At the r2SCAN molecular dynamics level, the recoil ejection of H from the surface of reconstructed OH-terminated a-Al2O3 surface (topmost H, bonded to 1 surface O atom, initial velocity along the outward normal, 1.11 nm² supercell, T = 0 K) (remark: not checked against measurements; a learned potential made the glass) shows an outward kinetic energy left to the H once it has escaped (estimated after a recoil of 6.896 eV) of 0.13 eV and an outward kinetic energy left to the H once it has escaped (estimated after a recoil of 8.007 eV) of 1.60 eV.

According to PBEsol on HSE06 geometries, Sc on Al's site next to Ti on Al's site in wurtzite AlN (P63mc) (charge 0, spin 1/2, about Cs symmetry, nucleus: Al with 4 N at 1.88 to 1.91 Å, 2.98 Å from the atom with the most spin, mean of 2 alike) (remark: the isotropic part lacks core polarization) has an isotropic ²⁷Al hyperfine coupling a of 3.65 MHz and an axial ²⁷Al hyperfine coupling b (A∥ = a + 2b) of 0.49 MHz.

At the B2GP-PLYP-D3(BJ)//ωB97X-D3(BJ) level, the Cl-loss channel forming LaCl2(CO)⁻ in DEA to gaseous LaCl3(CO) (remark: not checked against measurements) shows a thermochemical threshold energy at 0 K of 3.78 eV.

According to rev-vdW-DF2//r2SCAN+rVV10, the reaction Zr-O-H* + ZrCl4 → Zr-O-ZrCl3* + HCl (next cycle's ligand exchange; following O-H* + ZrCl4 → O-ZrCl3* + HCl and then O-ZrCl3* + H2O → O-ZrCl2(OH)* + HCl and then O-ZrCl2(OH)* + H2O → O-ZrCl(OH)2* + HCl and then O-ZrCl(OH)2* + H2O → O-Zr(OH)3* + HCl; the grafted Zr is bonded to one O and one OH of the surface) on OH-terminated α-cristobalite SiO2(101) with 4.9 OH nm⁻² as single silanols (1.63 nm² supercell) (remark: not checked against measurements) has an adsorption energy before reaction (negative if bound) of -1.67 eV, a reaction energy (from the separated reactants to the separated products) of -0.37 eV, a reaction energy (from the separated reactants to the separated products, at the best site found) of -0.62 eV, a reaction energy (from the separated reactants to the adsorbed products, before desorption) of -0.68 eV and a desorption energy of the gaseous product of 0.31 eV.

At the r2SCAN level, rutile GeO2 (P42/mnm) doped with Ta on 4.17% of the Ge sites (1.5×10²¹ cm⁻³) (neutral dopants in a periodic supercell, undoped r2SCAN lattice parameters, without SOC) (remark: not checked against measurements; dopant states pin the Fermi level, so the carrier count is an estimate) shows a dopant scattering potential for electrons (rms matrix element times cell volume, between states 0.73 Å⁻¹ apart and 1.54 eV from the band edge) of 26 eV Å³.

At the r2SCAN level, an O atom (bonded to 1 In, 1 Ga and 1 Zn; 3.87 Å from the defect) at interstitial H (charge -1; as a hydroxyl; nearest metals Zn at 2.4 Å, In at 2.7 Å, In at 3.1 Å, Ga at 3.1 Å and Ga at 3.2 Å) in amorphous oxide with a metal composition of In:Ga:Zn = 4:1:1 (remark: such values missed their lab check; a learned potential made the glass; it may ionize in a larger cell; metals trap two of the electrons, and in HSE06 such forms are almost never as stable as charge +1; includes a lasting rearrangement of the glass) shows a quadrupole coupling C_Q of ¹⁷O of 5.75 MHz and a field-gradient asymmetry η of 0.24.

According to TASK on r2SCAN geometries, BP (F-43m) with Be on 1.56% of the B sites (6.7×10²⁰ cm⁻³) (periodic array of neutral dopants, at the undoped r2SCAN lattice, no spin-orbit coupling) (remark: not checked against measurements) has a shift of the valence band edge on doping (aligned at the host's cores) of 0.107 eV, a spectral weight kept by the valence band edge of 94 %, a share of the valence band edge on Be of 1.9 %, a shift of the conduction band edge on doping (aligned at the host's cores) of 0.047 eV, a spectral weight kept by the conduction band edge of 99 % and a share of the conduction band edge on Be of 0.3 %.

According to HSE06, interstitial O near the interface of amorphous SiO2 on amorphous InGaZnO4 (model 2) (4.0 Å into the amorphous InGaZnO4 from interface 2, bonded to 2 In + 1 Zn at charge +1, bonded to 2 In + 1 Zn at charge -2) (remark: one site in one model; the glass itself may hold the carrier; the defect moves or rebonds away from this site; not converged with the cell's size; this method missed its lab check) has a transition level above valence band of amorphous InGaZnO4 (0/-2) of 1.87 eV, a transition level below conduction band of amorphous InGaZnO4 (0/-2) of 0.76 eV, a transition level above valence band of amorphous SiO2 (0/-2) of 2.60 eV and a transition level below conduction band of amorphous SiO2 (0/-2) of 4.87 eV.

According to r2SCAN+rVV10, the antipolar Pbca phase of HfO2 with Y substituted on 6.25% of the cation sites and 1.56% of the O sites vacant for charge compensation (εxx = εyy = -3% referred to the polar phase's (111) plane, this phase's own lowest-energy orientation, one SQS realization, Hf30Y2O63) (remark: not checked against measurements) has a shortest edge of the pseudocubic cell of 4.975 Å, a middle edge of the pseudocubic cell of 5.020 Å and a longest edge of the pseudocubic cell of 5.165 Å.

According to HSE06 on r2SCAN geometries, an O atom (bonded to 1 In and 3 Zn; 3.53 Å from the defect) at an O vacancy (charge 0; the missing O was bonded to 2 In and 2 Zn; nearest metals Zn at 1.6 Å, In at 1.9 Å, In at 2.4 Å, Zn at 2.6 Å and Ga at 3.3 Å) in amorphous oxide with a metal composition of In:Ga:Zn = 1:1:2 (remark: such values missed their lab check; a learned potential made the glass) has a quadrupole coupling C_Q of ¹⁷O of 2.96 MHz.

According to LC-ωPBE-D3(BJ)/SMD//B3LYP-D4, hydrolytic cleavage of the silicon–germanium bond of the SiGe model compound SiH2(OH)-GeH3 by H3O⁺ in aqueous acid (direct mechanism with no adduct intermediate, 3 additional explicit waters, etchant concentration 1 mol/L) (remark: this method missed its lab check; probably too high, as the hydronium must stay beside the bond; ωB97M-V's barriers for Ge and SiGe are far above those from measured etch rates) has a Gibbs energy barrier at 25 °C (largest rise from the reactants or any minimum reached first) of 149.2 kJ/mol and a log10 of the Eyring rate per bond in s⁻¹ (25 °C, 1 mol/L of etchant) of -13.3.

At the r2SCAN molecular dynamics level, one impact of a neutral 35 eV Ar atom on pristine (100)-oriented Si0.5Ge0.5 surface with p(2×2)-ordered asymmetric dimers (along the normal, targeting a point 0.1 Å from the highest Si, on a line 0.10 Å from Si 0.9 Å under the top and 1.97 Å from Ge 3.1 Å under the top, slab at 0 K, depths under the host's highest atom (negative = above)) (remark: one trajectory, not a mean) shows a distance from the projectile to its nearest atom (at 38.6 fs) of 2.45 Å, a distance from the projectile to its nearest atom (at 62.6 fs) of 2.46 Å, a distance from the projectile to its nearest atom (at 111.4 fs) of 3.11 Å, a distance from the projectile to its nearest atom (at 156.4 fs) of 2.84 Å, a distance from the projectile to its nearest atom (at 204.4 fs) of 3.18 Å and a distance from the projectile to its nearest atom (at 246.4 fs) of 4.07 Å.